Calculated properties

* aluminum nitride, B_Al-C_N associate, charge +2, spin 1/2, about Cs symmetry, nucleus: N with 4 Al at 1.86 to 1.93 Å, 3.32 Å from the atom with the most spin, mean of 2 alike: DFT-HSE06 (remark: the sign means little, as η is near 1) quadrupole coupling eQVzz/h of ¹⁴N 0.47 MHz, field-gradient asymmetry η 0.95